Simulation summary

We ran hybrid DFT (HSE06) on the B_{Si}-N_{Si} complex in Si (net magnetization 0 μB (q = 0), 1 μB (q = -1)) (remark: such barriers missed their lab check, and real ones can be far lower) and found that its electron capture barrier E_b (classical, CCD, initial charge state q = 0) is 0.05 eV and its Marcus barrier for conduction-band electron capture by the 0 charge state is 0.03 eV. We ran DFT (r2SCAN) on a Hg_{Ti} center in rutile TiO₂ (net magnetization 1 μB (q = -1), 0 μB (q = -2)) (remark: one charge is never the lowest (negative U); depends on the cell's size; such barriers missed their lab check, and real ones can be far lower) and found that its electron capture barrier E_b (classical, CCD, initial charge state q = -1) is 0.46 eV. We ran DFT (r2SCAN) on a C_{Al} center in AlN (net magnetization 1 μB (q = +2), 0 μB (q = +1)) (remark: one vibration describes it poorly; one charge would lose its carrier to a band; such barriers missed their lab check, and real ones can be far lower) and found that its classical hole capture barrier at charge +1 from the configuration coordinate diagram is 0.65 eV. When the Ca_{Ga}-Vac_{Ga} complex in monoclinic Ga₂O₃ (on Ga bonded to 4 O at 1.84 Å on average and Ga bonded to 4 O at 1.84 Å on average, magnetization 4 μB per cell at charge +2 and 3 μB per cell at charge +1, not the lowest-energy form at charge +1) is calculated with DD-r2SCAN (remark: it has rearranged away from the named sites; one charge is never the lowest (negative U); the same atoms are lower as another defect; the spin is unsure; the host also self-traps holes; from an extrapolated curve; such barriers missed their lab check, and real ones can be far lower), the classical hole capture barrier at charge +1 from the configuration coordinate diagram is 0.01 eV.